DFT results

crystal  theory  remark  result
C2/c Y2SiO5(20-1) on P63/mmc MoSe2(0001)  r2SCAN+rVV10  -  work of separation (WoS) 0.382 J/m^2; closest atomic contact across the interface 2.72 angstrom; interfacial dipole 0.102 eV
hexagonal WC(10$\bar{1}$1)/TiSi$_2$(111) [Fddd]  r2SCAN+rVV10  -  work of separation (WoS) 3.78 J/m^2; closest atomic contact across the interface 1.94 angstrom; contact potential -0.377 eV
cubic CsPbBr$_3$(100)/cubic GaAs(100), lattice match 2  r2SCAN+rVV10  -  work of separation (WoS) 0.605 J/m^2; closest atomic contact across the interface 2.64 angstrom; interfacial dipole -0.483 eV
Fm-3m BaF2(110) on F-43m InAs(110)  r2SCAN+rVV10  -  work of separation (WoS) 0.627 J/m^2; closest atomic contact across the interface 2.25 angstrom; interfacial dipole -2.16 eV
Fm-3m Al(111) on P63mc Ru7B3(0001)  r2SCAN+rVV10  -  work of separation (WoS) 4.93 J/m^2; closest atomic contact across the interface 2.42 angstrom; contact potential -0.575 eV
cubic TbHg(110)/cubic LiBr(100)  r2SCAN+rVV10  this method failed a lab check: work of separation  work of separation (WoS) 0.413 J/m^2
cubic CeO$_2$(111)/hexagonal Si$_3$N$_4$(0001)  r2SCAN+rVV10  -  work of separation (WoS) 3.02 J/m^2; closest atomic contact across the interface 1.66 angstrom; interfacial dipole -1.53 eV
tetragonal LaOF(100)/rhombohedral LaSb$_5$O$_{12}$(10$\bar{1}$4)  r2SCAN+rVV10  -  work of separation (WoS) 1.35 J/m^2; closest atomic contact across the interface 1.95 angstrom; interfacial dipole -1.92 eV